Calculated properties

S/Al(111) with 7.3 S atoms nm⁻² adsorbed on the originally clean surface, reaction H2S(g) → S(surface) + H2(g), periodic surface cell, 0.83 nm² in area | r2SCAN+rVV10 (remark: this method missed its lab check; a rebuilt layer, which a real surface needn't reach) | coverage-averaged reaction energy, 0 → this coverage -1.76 eV
initially bare wurtzite-structure ZnO(10-10) in which each of 0.7 O per nm² has been replaced by 2 Cl, reaction O(surface) + 2 HCl(g) → 2 Cl(surface) + H2O(g), periodic surface cell, 1.34 nm² in area | HSE06//r2SCAN+rVV10 (remark: not checked against measurements) | coverage-averaged reaction energy, 0 → this coverage -2.28 eV
Cl/W(110) with 10.6 Cl atoms nm⁻² adsorbed on the originally clean surface, reaction HCl(g) → Cl(surface) + 1/2 H2(g), periodic surface cell, 0.85 nm² in area | RPBE//r2SCAN+rVV10 (remark: r2SCAN+rVV10 missed its lab check) | coverage-averaged reaction energy, 0 → this coverage -0.95 eV
reconstructed hydroxylated hexagonal La2O3(0001) (OH-terminated) with 0.8 OH/nm² replaced by Cl, reaction OH(surface) + 1/2 Cl2(g) → Cl(surface) + 1/2 O2(g) + 1/2 H2(g), periodic surface cell, 1.20 nm² in area | rev-vdW-DF2//r2SCAN+rVV10 (remark: not checked against measurements) | coverage-averaged reaction energy, 0 → this coverage 0.26 eV
restructured a-SiO2 with OH groups after adsorption of 1.4 HF molecules per nm², reaction HF(g) → HF(surface, split or whole), periodic surface cell, 1.45 nm² in area | rev-vdW-DF2//r2SCAN+rVV10 (remark: not checked against measurements; a rebuilt layer, which a real surface needn't reach; one patch of a glass that a learned potential made) | coverage-averaged reaction energy, 0 → this coverage -0.94 eV | ΔE_r averaged over the coverage interval starting at 0.7 nm⁻² and ending at this coverage -0.79 eV
H/Ir(100) with 20.4 H atoms nm⁻² adsorbed on the originally clean surface, reaction H(g) → H(surface), periodic surface cell, 1.18 nm² in area | RPBE//r2SCAN+rVV10 (remark: r2SCAN+rVV10 missed its lab check) | coverage-averaged reaction energy, 0 → this coverage -2.71 eV
β-Si3N4(10-10) after N → 3 F substitution at 0.8 sites/nm² on the clean surface, reaction N(surface) + 3 HF(g) → 3 F(surface) + NH3(g), periodic surface cell, 1.32 nm² in area | r2SCAN+rVV10 (remark: not checked against measurements; a rebuilt layer, which a real surface needn't reach) | coverage-averaged reaction energy, 0 → this coverage -8.84 eV
initially clean NiSi(010) (Pnma setting, b the shortest axis) after adsorption of 10.6 Br/nm², reaction Br(g) → Br(surface), periodic surface cell, 1.13 nm² in area | rev-vdW-DF2//r2SCAN+rVV10 (remark: not checked against measurements; a rebuilt layer, which a real surface needn't reach; the starting surface has a lower form) | coverage-averaged reaction energy, 0 → this coverage -2.70 eV
previously adsorbate-free noncrystalline InGaZnO4 surface carrying 3.4 hydrogen adatoms per square nanometer, reaction 1/2 H2(g) → H(surface), periodic surface cell, 1.16 nm² in area | RPBE//r2SCAN+rVV10 (remark: not checked against measurements; a rebuilt layer, which a real surface needn't reach; one patch of a glass that a learned potential made) | coverage-averaged reaction energy, 0 → this coverage -0.71 eV
H-adsorbed Ge(100) (θ = 6.3 H/nm², clean starting surface: p(2×2), buckled dimers), reaction 1/2 H2(g) → H(surface), periodic surface cell, 1.28 nm² in area | (RPA+rSE)@PBEsol//r2SCAN+rVV10 (remark: r2SCAN+rVV10 missed its lab check on metals) | coverage-averaged reaction energy, 0 → this coverage -0.60 eV
reconstructed fluorinated rutile TiO2(110) surface bearing both bridging and terminal F, with 5.2 HF adsorbed per nm², reaction HF(g) → HF(surface, split or whole), periodic surface cell, 1.15 nm² in area | rev-vdW-DF2//r2SCAN+rVV10 (remark: not checked against measurements; a rebuilt layer, which a real surface needn't reach; sensitive to the slab's thickness) | coverage-averaged reaction energy, 0 → this coverage -0.86 eV | ΔE_r averaged over the coverage interval starting at 3.5 nm⁻² and ending at this coverage -0.92 eV
AlN(10-10), with one OH on each top Al and one H on each top N, after replacing 4.3 OH per nm² by Cl, reaction OH(surface) + 1/2 Cl2(g) → Cl(surface) + 1/2 O2(g) + 1/2 H2(g), periodic surface cell, 0.93 nm² in area | r2SCAN+rVV10 (remark: not checked against measurements; the starting surface has a lower form) | coverage-averaged reaction energy, 0 → this coverage 1.42 eV
rearranged form of bare C54-TiSi2(001), after adsorbing 0.6 H per nm², reaction 1/2 H2(g) → H(surface), periodic surface cell, 1.57 nm² in area | rev-vdW-DF2//r2SCAN+rVV10 (remark: not checked against measurements) | coverage-averaged reaction energy, 0 → this coverage -0.27 eV
I/Cu(110) with 1.4 I atoms nm⁻² adsorbed on the originally clean surface, reaction 1/2 I2(g) → I(surface), periodic surface cell, 0.72 nm² in area | rev-vdW-DF2//r2SCAN+rVV10 (remark: r2SCAN+rVV10 missed its lab check) | coverage-averaged reaction energy, 0 → this coverage -1.91 eV
Si0.5Ge0.5(100), with OH on each dimer's Si and H on its Ge, on alternate sides of the row, after replacing 3.3 OH per nm² by F, reaction OH(surface) + 1/2 F2(g) → F(surface) + 1/2 O2(g) + 1/2 H2(g), periodic surface cell, 1.23 nm² in area | HSE06//r2SCAN+rVV10 (remark: r2SCAN+rVV10 missed its lab check on metals; one random arrangement of the alloy) | coverage-averaged reaction energy, 0 → this coverage -0.70 eV
surface obtained by adsorbing 9.3 HF per nm² on the bare (111) face of bixbyite-structured Y2O3, reaction HF(g) → HF(surface, split or whole), periodic surface cell, 1.94 nm² in area | rev-vdW-DF2//r2SCAN+rVV10 (remark: not checked against measurements; a rebuilt layer, which a real surface needn't reach) | coverage-averaged reaction energy, 0 → this coverage -1.87 eV | ΔE_r averaged over the coverage interval starting at 6.2 nm⁻² and ending at this coverage -1.31 eV
I adsorbed on clean NiAl(110), coverage 1.1 nm⁻², reaction HI(g) → I(surface) + 1/2 H2(g), periodic surface cell, 0.92 nm² in area | RPBE//r2SCAN+rVV10 (remark: r2SCAN+rVV10 missed its lab check) | coverage-averaged reaction energy, 0 → this coverage -1.05 eV
O-substituted monolayer MoS2 (2.9 S replaced per nm², 2 O per replaced S), reaction S(surface) + 2 H2O(g) → 2 O(surface) + H2S(g) + H2(g), periodic surface cell, 1.40 nm² in area | HSE06//r2SCAN+rVV10 (remark: not checked against measurements; a rebuilt layer, which a real surface needn't reach; this coverage is unstable against its neighbours, or a lower structure was missed) | coverage-averaged reaction energy, 0 → this coverage 3.68 eV | ΔE_r averaged over the coverage interval starting at 0.7 nm⁻² and ending at this coverage 3.68 eV
initially clean TiN(100) after O-for-N substitution at 8.4 nm⁻², reaction N(surface) + H2O(g) + 1/2 H2(g) → O(surface) + NH3(g), periodic surface cell, 0.71 nm² in area | r2SCAN+rVV10 (remark: not checked against measurements) | coverage-averaged reaction energy, 0 → this coverage -0.29 eV | ΔE_r averaged over the coverage interval starting at 5.6 nm⁻² and ending at this coverage 0.03 eV
Cl/Pd(110) with 2.3 Cl atoms nm⁻² adsorbed on the originally clean surface, reaction 1/2 Cl2(g) → Cl(surface), periodic surface cell, 0.86 nm² in area | rev-vdW-DF2//r2SCAN+rVV10 (remark: r2SCAN+rVV10 missed its lab check; its electronic state is in doubt; r2SCAN+rVV10's magnetism here may be an artefact) | coverage-averaged reaction energy, 0 → this coverage -1.94 eV | ΔE_r averaged over the coverage interval starting at 1.2 nm⁻² and ending at this coverage -1.92 eV
hydroxylated β-Ga2O3(010), with 5.8 terminal OH and 5.8 bridging OH per nm², after replacing 8.7 OH per nm² by Br, reaction OH(surface) + HBr(g) → Br(surface) + H2O(g), 1.37 nm² cell | RPBE//r2SCAN+rVV10 (remark: not checked against measurements; a rebuilt layer, which a real surface needn't reach) | coverage-averaged reaction energy, 0 → this coverage -0.24 eV | ΔE_r averaged over the coverage interval starting at 5.8 nm⁻² and ending at this coverage -0.04 eV
rearranged form of amorphous Al2O3 with F, after replacing 1.8 O per nm² by 2 F each, reaction O(surface) + 2 HF(g) → 2 F(surface) + H2O(g), 1.11 nm² cell | r2SCAN+rVV10 (remark: not checked against measurements; a rebuilt layer, which a real surface needn't reach; one patch of a glass that a learned potential made) | coverage-averaged reaction energy, 0 → this coverage -1.64 eV | ΔE_r averaged over the coverage interval starting at 0.9 nm⁻² and ending at this coverage -1.71 eV
hydroxylated rutile SnO2(110), with 4.7 terminal OH and 4.7 bridging OH per nm², after replacing 7.0 OH per nm² by Cl, reaction OH(surface) + HCl(g) → Cl(surface) + H2O(g), periodic surface cell, 1.29 nm² in area | RPBE//r2SCAN+rVV10 (remark: not checked against measurements; sensitive to the slab's thickness) | coverage-averaged reaction energy, 0 → this coverage -0.03 eV | ΔE_r averaged over the coverage interval starting at 4.7 nm⁻² and ending at this coverage 0.29 eV
amorphous HfO2 with 6.7 OH per nm², after replacing 1.7 OH per nm² by F, reaction OH(surface) + HF(g) → F(surface) + H2O(g), 1.20 nm² cell | rev-vdW-DF2//r2SCAN+rVV10 (remark: not checked against measurements; one patch of a glass that a learned potential made) | coverage-averaged reaction energy, 0 → this coverage -0.59 eV | ΔE_r averaged over the coverage interval starting at 0.8 nm⁻² and ending at this coverage -0.47 eV